Computed values

Q: What does DFT-PBEsol give for substitutional scandium on the niobium site (Sc_Nb) in NbSiC2 (P63mc, no. 186) (substitution level 1/8)?
A: The density of electronic states g(E) within roughly 0.4 eV on either side of the Fermi level is 0.342 states/eV per atom.

Task: estimate the DFT-PBE result for a neutral Al vacancy in gamma-TiAl (P4/mmm) (32-atom cell, Ti-rich).
Answer: energy of formation 1.90 eV

Task: estimate the PET-OMAD-S (machine-learned potential) result for a neutral selenium vacancy (V_Se) in WSSe (P-3m1, no. 164) (vs. pure elements, 24 atoms/cell) (remark: doubtful: it includes the strain energy of another functional's geometry).
Answer: energy of formation 2.94 eV

Q: What does DFT-PBE give for substitutional hydrogen on the oxygen site (H_O) in α-aluminium oxide (R-3c, no. 167) (substitution level 1/24)?
A: The cell length a is 4.819 Å, the lattice parameter c is 13.26 Å, the doped-site bond distance d_avg, averaged over the 4 nearest neighbours is 1.992 Å and the change in cell volume per atom is 1.006 %.

Q: What does DFT-r2SCAN give for the (100) surface plane of MoWTaSi6 (Fmm2, no. 42) (4.6 Å slab)?
A: The specific surface energy is 2.21 J/m².

Q: What does DFT-r2SCAN give for substitutional tungsten on the titanium site (W_Ti) in MoTiNb2N4 (P-3m1, no. 164) (substitution level 1/4)?
A: The density of electronic states g(E) within roughly 0.4 eV on either side of the Fermi level is 0.392 states/eV per atom.

Task: estimate the PET-MAD-S 1.6 (machine-learned potential) result for the (11-20) surface plane of ordered PbS0.5Se0.5 (R-3m, no. 166) (4.2 Å slab).
Answer: specific surface energy 0.22 J/m²

Task: estimate the DFT-r2SCAN result for PbFeRu2 (Fm-3m, no. 225) (remark: doubtful).
Answer: density of electronic states g(E) within roughly 0.2 eV on either side of the Fermi level 0.489 states/eV per atom and spin polarization P close to the Fermi level -1.51 %

Q: What does PBE+SOC give for WZrS4 (Pc, no. 7)?
A: The density of electronic states g(E) within roughly 0.4 eV on either side of the Fermi level is 0.431 states/eV per atom.

Q: What does HSEsol give for AgCrSeTe (Cm)?
A: The total magnetic moment per atom is 0.75 μB/atom.

Q: What does DFT-PBEsol give for Sn2BiNaO6 (R3, no. 146)?
A: The cell length a is 5.668 Å and the lattice parameter c is 14.04 Å.

Task: estimate the DFT-PBEsol result for the (110) surface plane of ordered Zr0.5Ti0.5Si2 (C2/m, no. 12) (10.5 Å slab).
Answer: computed electronic band gap 0.00 eV

Q: What does revPBE give for the (11-20) surface plane of AlBAsSb (R3m, no. 160) (3.9 Å slab)?
A: The conduction band minimum below the vacuum level is 3.89 eV.

Q: What does DFT-PBE give for Pt4GeSi3 (Pm)?
A: The density of electronic states g(E) within roughly 0.4 eV on either side of the Fermi level is 0.266 states/eV per atom.

Task: estimate the DFT-r2SCAN result for the (110) surface of WGeSi (I4mm) (11.5 Å film).
Answer: work function 4.29 eV

Q: What does rev-vdW-DF2 give for a nanosheet of VSeTe (P-3m1, no. 164) (1-layer)?
A: The total magnetic moment per atom is 0.31 μB/atom.

Task: estimate the DFT (LDA) result for Mg2Cs4SbAsI2 (P1, no. 1).
Answer: ΔE_mix vs. Ima2 Cs2MgAsI and Ima2 Cs2MgSbI -0.865 meV per atom

Task: estimate the DFT-PBEsol result for a neutral gallium vacancy (V_Ga) (4-fold site) in AlGaO3 (P1, no. 1) (simulation box of 30 atoms).
Answer: average displacement of first-nearest-neighbor atoms away from the defect site 0.009 Å and displacement d_max of the most displaced host atom 0.140 Å

Q: What does PBE+D3(BJ) give for a nanosheet of ordered W0.5Mo0.5S2 (Pmma, no. 51) (number of layers: 2)?
A: The conduction band minimum below the vacuum level is 4.14 eV.

Task: estimate the DFT-PBE result for a thin (11-20)-oriented layer of calcium subnitride (film thickness ~9 Å).
Answer: density of electronic states g(E) within roughly 0.2 eV on either side of the Fermi level 0.337 states/eV per atom

Q: What does DFT-PBE give for the (11-20) surface plane of Sc2CSe (R-3m, no. 166) (3.5 Å slab)?
A: The valence band maximum below the vacuum level is 4.22 eV.

Task: estimate the DFT-PBEsol result for the (110) surface plane of CsCl-type HgLa (11.1 Å slab).
Answer: work function 1.99 eV

Q: What does DFT-PBEsol give for SnWTe2Se2 (P-1, no. 2)?
A: The V/N is 28.0 Å³/atom.

Q: What does DFT (LDA) give for the (11-20) surface plane of ordered CdS0.5Te0.5 (P3m1, no. 156) (8.6 Å slab)?
A: The average distance from each atom to its closest neighbor is 2.531 Å, the film thickness measured between the outermost atomic centers is 7.462 Å and the shortest interatomic distance d_min is 2.433 Å.